DFT results

Task: estimate the r²SCAN+rVV10 result for In₂UCl₄F₂ (C2/m, No. 12).
Answer: magnetisation μ_0M 0.10 T

Q: What does DFT-r2SCAN give for Y₅In₃ (Cmmm, No. 65)?
A: The bulk resistivity times mean free path along the axis where the product is largest is 64.6 ×10⁻¹⁶ Ω m².

Task: estimate the DFT-r2SCAN result for DyIrGe₂ (Immm, No. 71).
Answer: average imaginary part of the interband relative permittivity (800–2500 nm) 24

Task: estimate the DFT-r2SCAN result for SrRhCu2Ga4 (R-3m).
Answer: volume 17.8 Å3/atom

Q: What does DFT-r2SCAN give for CaCo₂In₉ (P6/mmm, No. 191)?
A: The nearest-neighbour Co–In distance is 2.51 angstrom and the nearest-neighbour Ca–In distance is 3.75 angstrom.

Task: estimate the DFT-r2SCAN result for CrNi₂Pt₉ (P4/mmm, No. 123).
Answer: volume 14.5 Å3/atom

Task: estimate the DFT-r2SCAN result for Hf6IrTe2 (P-62m).
Answer: stiffness coefficient c11 213 GPa, stiffness coefficient c12 99.4 GPa, stiffness coefficient c13 99.2 GPa, stiffness coefficient c33 203 GPa and stiffness coefficient c44 79.0 GPa

Task: estimate the DFT-r2SCAN result for IrGe₂ (I4/mcm, No. 140).
Answer: calculated electronic band gap E_g with SOC included 0.00 eV

Q: What does DFT-r2SCAN give for Sc₄MgCu (P4/mmm, No. 123)?
A: The interband contribution to ε_2 at 3 eV is 8.8 and the interband contribution to ε_2 at 5 eV is 5.3.

Task: estimate the DFT-r2SCAN result for PdPt₂Ag₄ (R3̄m, No. 166).
Answer: calculated electronic band gap E_g with SOC included 0.00 eV

Task: estimate the DFT-r2SCAN result for PbDyCuSe3 (Pnma).
Answer: shear modulus 25.9 GPa, Young's modulus E 66.7 GPa, Poisson's ratio σ 0.29, theoretical density 7.64 g/cm^3, bulk modulus 52.0 GPa and universal elastic anisotropy index 0.58
In the lab, PbDyCuSe3 (orthorhombic) shows a density of 7.734 g/cm³ (calculated from X-ray cell).

Q: What does DFT-r2SCAN give for La2MgCu3 (P-3m1) (remark: elastically unstable)?
A: The theoretical density is 6.29 g/cm^3.

Q: What does DFT-r2SCAN give for YMgAl₄ (P3̄m1, No. 164)?
A: The V_zz at the Y nucleus is 1.28 ×10²¹ V/m², the yttrium electric field gradient (EFG) asymmetry parameter is 0.00, the V_zz at the Mg nucleus is -0.80 ×10²¹ V/m², the magnesium electric field gradient (EFG) asymmetry parameter is 0.00, the magnitude of e²qQ/h at the Mg site is 3.86 MHz and the highest nuclear quadrupole resonance frequency of magnesium is 1.16 MHz.

Q: What does r²SCAN+U give for Mg₃VO₄ (Pm3̄m, No. 221)?
A: The mean Mg Bader volume is 4.5 Å^3, the mean V Bader volume is 9.2 Å^3 and the mean O Bader volume is 13.4 Å^3.

Task: estimate the r²SCAN+rVV10 result for C10H18Cu2N4O10 (P-1).
Answer: opposite-spin valence band edge below the VBM 0.45 eV and fully spin-polarised energy range at the bottom of the conduction band 0.80 eV

Task: estimate the r²SCAN+rVV10 result for Ag5Te2Se2 (C2/m).
Answer: interband contribution to ε_2 at 3 eV 9.4 and interband contribution to ε_2 at 5 eV 8.2